Calculated properties

We ran r2SCAN + spin-orbit coupling on alpha-Na₂S₂ (P6̄2m, hexagonal) (remark: The undoped crystal's own electrons and holes change the coefficient by 10 μV/K or more up to 10¹⁸ per cm³ at 900 K, and the second set's often at heavier doping and lower temperature too. Those values hang on the gap, and on giving electrons and holes the same relaxation time. r2SCAN usually makes a gap too narrow. HSE06 gives these bands a gap of 1.89 eV) and found that its intrinsic Seebeck coefficient at 600 K with DOS scattering is -793 μV/K and its intrinsic Seebeck coefficient at 900 K with DOS scattering is -568 μV/K.
When 3R-MoS2 (R3m) is calculated with r2SCAN + spin-orbit coupling (remark: The undoped crystal's own electrons and holes change the coefficient by 10 μV/K or more up to 10¹⁸ per cm³ at 900 K, and the second set's often at heavier doping and lower temperature too. Those values hang on the gap, and on giving electrons and holes the same relaxation time. r2SCAN usually makes a gap too narrow. HSE06 gives these bands a gap of 1.41 eV), the intrinsic Seebeck coefficient at 600 K with DOS scattering is 729 μV/K and the intrinsic Seebeck coefficient at 900 K with DOS scattering is 509 μV/K.
When YAsTe (Pnma, orthorhombic) is calculated with HSE06 + spin-orbit coupling, the intrinsic Seebeck coefficient at 300 K with DOS scattering is -97 μV/K, the intrinsic Seebeck coefficient at 600 K with DOS scattering is -93 μV/K and the intrinsic Seebeck coefficient at 900 K with DOS scattering is -91 μV/K.
We ran r2SCAN + spin-orbit coupling on MgBa₂AsP (Cmc2₁, orthorhombic) (remark: The undoped crystal's own electrons and holes change the coefficient by 10 μV/K or more up to 10¹⁸ per cm³ at 900 K, and the second set's often at heavier doping and lower temperature too. Those values hang on the gap, and on giving electrons and holes the same relaxation time. r2SCAN usually makes a gap too narrow. HSE06 gives these bands a gap of 1.37 eV) and found that its intrinsic Seebeck coefficient at 600 K with DOS scattering is -590 μV/K and its intrinsic Seebeck coefficient at 900 K with DOS scattering is -455 μV/K.
We ran r2SCAN + spin-orbit coupling on Bi₂Ba₅OTe (P4/mmm, tetragonal) (remark: The undoped crystal's own electrons and holes change the coefficient by 10 μV/K or more up to 10¹⁸ per cm³ at 600 K and up to 10¹⁹ at 900 K, and the second set's often at heavier doping and lower temperature too. Those values hang on the gap, and on giving electrons and holes the same relaxation time. r2SCAN usually makes a gap too narrow. HSE06 gives these bands a gap of 0.39 eV) and found that its intrinsic Seebeck coefficient at 300 K with DOS scattering is 98 μV/K, its intrinsic Seebeck coefficient at 600 K with DOS scattering is 90 μV/K and its intrinsic Seebeck coefficient at 900 K with DOS scattering is 94 μV/K.
When ScHCl (R3̄m, rhombohedral) is calculated with r2SCAN + spin-orbit coupling (remark: The undoped crystal's own electrons and holes change the coefficient by 10 μV/K or more up to 10²⁰ per cm³ at 300 K, up to 10²¹ at 600 K and up to 10²¹ at 900 K, and the second set's often at heavier doping and lower temperature too. Those values, of which some even have their sign reversed, hang on the overlap, and on giving electrons and holes the same relaxation time. r2SCAN can close a real gap. HSE06 gives these bands no gap), the intrinsic Seebeck coefficient at 300 K with DOS scattering is 68 μV/K, the intrinsic Seebeck coefficient at 600 K with DOS scattering is 84 μV/K and the intrinsic Seebeck coefficient at 900 K with DOS scattering is 77 μV/K.
When InF (P4/nmm, tetragonal) is calculated with HSE06 + spin-orbit coupling, the intrinsic Seebeck coefficient at 300 K with DOS scattering is -6 μV/K, the intrinsic Seebeck coefficient at 600 K with DOS scattering is -12 μV/K and the intrinsic Seebeck coefficient at 900 K with DOS scattering is -18 μV/K.
We ran r2SCAN + spin-orbit coupling on Cd₃O₂S (Cc, monoclinic) (remark: The undoped crystal's own electrons and holes change the coefficient by 10 μV/K or more up to 10¹⁹ per cm³ at 600 K and up to 10²⁰ at 900 K, and the second set's often at heavier doping and lower temperature too. Those values, of which some even have their sign reversed, hang on the gap, and on giving electrons and holes the same relaxation time. r2SCAN usually makes a gap too narrow. HSE06 gives these bands a gap of 1.14 eV) and found that its intrinsic Seebeck coefficient at 300 K with DOS scattering is -663 μV/K, its intrinsic Seebeck coefficient at 600 K with DOS scattering is -301 μV/K and its intrinsic Seebeck coefficient at 900 K with DOS scattering is -186 μV/K.